Q: What does AM05 give for 3C-SiC [F4̄3m]?
A: The energy relative to the R3m structure is 0.67 meV/atom.